Calculated properties

Cs3FeCo2F9 (P63/mmc) by PBE+U -> net moment 0.67 μB per atom